DFT results

Ba₃LuSb₂O₉ in Immm, no. 71, gap: G0W0, wavelength: 311, thickness: 500 | DFT-r2SCAN | computed Kane energy of the transition across the least direct gap: 1.85 eV
LaTcSi in P4/nmm, no. 129 | linear response in PBEsol | electron-phonon coupling λ: 0.47
Pd₂SbPo in P6̄m2, no. 187 | DFT-r2SCAN | magnetic moment: 0.0 μB per atom
LiTiIrPt in F-43m | DFT-r2SCAN | formation energy: -0.8 eV per atom
Na2Sn2O5 in Cmcm | DFT-r2SCAN | volume: 12 Å³ per atom
Dy(OH)₂Cl in P2₁/m, no. 11 | rev-vdW-DF2 | density: 5.47 g/cm³ | energy above competing phases: -48 meV/atom
Cs₂MgSiO₄ in Cmc2₁, no. 36, temperature: 300 | Boltzmann equation in r2SCAN | mean lattice thermal conductivity in r2SCAN at 300 K: 1.6 W/(m K) | lattice thermal conductivity in its worst direction at 300 K by the Boltzmann equation in r2SCAN: 0.72 W/(m K) | ratio of the best direction's lattice thermal conductivity to the worst's at 300 K by the Boltzmann equation in r2SCAN: 3.38 | mean width of the phonons, as a share of their frequency, at 300 K by the Boltzmann equation in r2SCAN: 3.0 % | share of the lattice thermal conductivity that is tunnelling between modes at 300 K by the Boltzmann equation in r2SCAN: 12 %
Bi₂ClF₅ in Cm, no. 8 | optB86b-vdW | formation energy: -2.3 eV per atom